We ran rev-vdW-DF2 on r2SCAN+rVV10 geometries on one H2 molecule on free-standing monolayer h-BN with a ten-atom hole (two fused rings) whose 8 rim atoms each carry one H (the relaxed defect's two sides differ, and one is called the upper) (remark: r2SCAN+rVV10 missed its lab check on the few such cases measured; partly strain, at r2SCAN+rVV10's lattice constant) and found that its potential energy at the permeation saddle point relative to infinite gas–sheet separation is 0.031 eV and its barrier to pass through the sheet from its physisorption well on the upper side is 0.099 eV. When Y,Ga-codoped t-Hf0.5Zr0.5O2 (P42/nmc) with 6.25% Y and 6.25% Ga on the cation sublattice and 3.12% of O sites vacant for charge compensation (stress-free, one quasi-random Hf14Zr14Y2Ga2O62 cell) is calculated with r2SCAN+rVV10, the volume/cation is 33.25 Å³. We ran r²SCAN on substitutional N at the O site in low-density amorphous InGaZnO4 (ρ = 5.24 g/cm³) (charge -1, as a nitride ion, with N bonded to Ga at 1.91 Å, Ga at 1.93 Å, Zn at 2.03 Å, In at 2.34 Å) (remark: a learned potential made the glass) and found that its highest local vibrational mode frequency of the defect (harmonic, frozen host) is 688 cm⁻¹ and its net charge on that N (Bader partitioning) is -1.57 e. We ran HSE on a P substitutional on Zn in Se1 Zn1 (with the pure elements as reservoirs) (remark: not checked against measurements) and found that its defect formation energy E^f for a mid-gap Fermi level is 3.78 eV, its energetically most favorable charge state, Fermi level halfway between VBM and CBM is 1 e, its formation energy at the VBM for charge state +3 is 1.86 eV, its formation energy at the VBM for charge state +2 is 2.13 eV, its formation energy at the VBM for charge state +1 is 2.57 eV and its formation energy at the VBM for charge state 0 is 4.11 eV. We ran r2SCAN+rVV10 on P42/nmc tetragonal Hf0.5Zr0.5O2, La on 6.25% of cation sites, compensating O vacancies on 1.56% of O sites (clamped to the polar phase's (111) plane at -2% biaxial strain, in its own lowest orientation, one quasi-random Hf15Zr15La2O63 cell) (remark: the tetragonal cell is distorted, and is tetragonal only on average) and found that its volume/cation is 34.12 Å³ and its σin-plane, mean (+ tensile, − compressive) is -1.9 GPa. We ran GGA-PBEsol on an unsupported (111) film with a thickness of 1.2 nm, made of Co (Fm-3m, No. 225) (6 atomic layers, 300 K, current along [10-1]) (remark: not checked against measurements) and found that its ballistic-limit G/W (chemical potential shift Δμ = -0.2 eV) is 19.6 G₀/nm, its ballistic-limit G/W (chemical potential shift Δμ = -0.1 eV) is 17.4 G₀/nm, its ballistic-limit G/W (chemical potential shift Δμ = +0.1 eV) is 20.9 G₀/nm and its ballistic-limit G/W (chemical potential shift Δμ = +0.2 eV) is 21.8 G₀/nm. When the reaction [C5H7O2]* + Ru(dmpd)2 → dmpd* + [C5H7O2]Ru(dmpd) (Ru(dmpd)2 = bis(2,4-dimethylpentadienyl)ruthenium) at a full inhibitor layer of acetylacetone (enol) (bound by Hacac + NH2* → C5H7O2* + NH3; 3.4 per nm²), less one molecule per cell, on NH2/NH-terminated amorphous Si3N4 (4.3 NH2/nm², 4.3 NH/nm²) (1.16 nm² cell, gas at 10 Pa) is calculated with transition-state theory on ωB97M-V//r2SCAN+rVV10 (remark: not checked against measurements; from a constrained structure, not a true saddle; its edge-sharing tetrahedra may be unusually reactive; one patch of a glass that a learned potential made; the slab has a lower form; with estimated vibrations), the lg(k/s⁻¹) for the reaction starting from the adsorbed state, 250 °C is -57.9. We ran r2SCAN ΔSCF on As on N's site next to As on N's site in wurtzite GaN (P63mc) (charge +2, atom: As with 4 Ga at 2.31 to 2.49 Å and 1 As at 2.55 Å, part of the defect) (remark: such values missed their lab check) and found that its initial-state contribution to the As 3d core-level shift relative to substitutional As on the Ga site in charge state +2 is -2.91 eV. We ran r2SCAN+rVV10//rev-vdW-DF2 on the reaction Al(CH3CH(CH2)CH3)I* → Al(CH3CH(CH2)CH3)* + I* on Al-terminated Al3Ta(110) (remark: this method puts whole depositions too far uphill) and found that its reaction energy E_rxn, non-interacting separate adsorbates is 0.36 eV. We ran PBE0-D3(BJ)//ωB97X-D3(BJ) on gaseous Co(CO)2(NO)(NCMe) (name: (acetonitrile)dicarbonyl(nitrosyl)cobalt) (remark: not checked against measurements; the ion is at best metastable) and found that its adiabatic electron affinity (EA_a) is 0.34 eV and its vertical detachment energy of the anion is 0.96 eV. We ran r2SCAN-D4//PBE0-D3(BJ) on the gas-phase reaction P(CF3)Cl2 → PCl2 + CF3 and found that its BDE at 298 K is 241.6 kJ/mol. We ran r2SCAN-D4//ωB97X-D3(BJ) on the gas-phase reaction NH3 + cyclo[OSiH2OSiH2OSiH2OSiH2] → NH2SiH2OSiH2OSiH2OSiH2OH (second reactant: a molecular model of a siloxane ring of four Si; surface modeled: silica) (remark: not checked against measurements) and found that its ΔH_rxn at 298 K is 38.5 kJ/mol. When the aqueous [Si(OH)3(BH3)]⁻ → [BH4]⁻ conversion by HF with release of SiF(OH)3 (undissociated molecules at 1 mol/L in pure water, no explicit solvent) is calculated with ωB97M-V/C-PCM//B3LYP-D4 (remark: ωB97M-V favors borates' fluorination far too much, to judge by measurements), the ΔG at 25 °C is -142.3 kJ/mol. We ran GGA-PBEsol on wurtzite-structure GaN containing 25 at.% calcium and 25 at.% zirconium relative to total cations (stress-free, one quasi-random Ga24Ca12Zr12N48 cell) (remark: not checked against measurements) and found that its kt^2 is 19.9 %. When W diffusing interstitially in N2 Ta1 Ti1 (I4_1/amd, No. 141) (an ordered alloy) is calculated with r²SCAN (remark: not checked against measurements), the energy barrier for migration parallel to [100] is 1.59 eV, the Em (3D) is 1.82 eV and the formation energy of the highest transition state for W migration, referenced to bulk W is 10.65 eV. When a C atom (bonded to H, 2 C and Hf; one of 5 alike) of intact adsorbed HfCp(NMe2)3 on clean Ir(111) (coverage 0.98 per nm²) is calculated with r2SCAN ΔSCF on r2SCAN+rVV10 geometries (remark: not checked against measurements; the hole is probably overscreened in this small cell; a charge-transfer final state, so the main line may lie higher), the core-level C 1s binding-energy shift (relative to C bonded to H, 2 C and Hf in gaseous HfCp(NMe2)3, after adding the adsorbate-free surface's work function) is 0.71 eV and the final-state (screening) part of the C 1s shift (relative to C bonded to H, 2 C and Hf in gaseous HfCp(NMe2)3, after adding the adsorbate-free surface's work function) is -1.53 eV.